DFT results

r2SCAN meta-GGA gives a (11-20) film of Bi (about 14 Å thick) a work function of 4.1 eV. HSE06 hybrid DFT gives a (010) film of Zr3RuW2Si3 (about 12 Å thick ({10-10} on the underlying hexagonal axes), with Pt for the outermost Si) (remark: doubtful: this k-mesh is coarse for a metal) a work function of 4.2 eV. r2SCAN meta-GGA gives the (110) facet of Mo$_2$W (I4/mmm) (8.9 Å film) a work function of 4.7 eV. r2SCAN meta-GGA gives the (100) facet of NbO$_4$Ti (Imm2) (7.8 Å film) a work function of 3.3 eV. GGA-PBEsol predicts that a (11-20) film of AuCd (about 8 Å thick, with In for the outermost Cd) has a work function of 4.3 eV. rev-vdW-DF2 gives a sheet of CrPSe4 (C2/m) (2 layers) a work function of 5.4 eV. GGA-PBE gives the (001) surface of NaIn (Fd-3m) (5.6 Å film) a work function of 3.1 eV. r2SCAN meta-GGA predicts that the (001) facet of B$_3$V$_2$ (Cmcm) (10.4 Å film) has a work function of 4.8 eV. rVV10 gives the (0001) surface of NbMo2 (P-3m1) (11.2 Å film) a work function of 4.2 eV. r2SCAN meta-GGA predicts that the (010) facet of Ge$_2$NbTi (Cmmm) (9.5 Å film) has a work function of 3.8 eV. optB86b-vdW gives the (110) facet of B2 CuSc (13.8 Å film) a work function of 3.7 eV. GGA-PBE predicts that the (110) facet of BaSi$_2$ (I4$_1$/amd) (6.6 Å film) has a work function of 3.0 eV.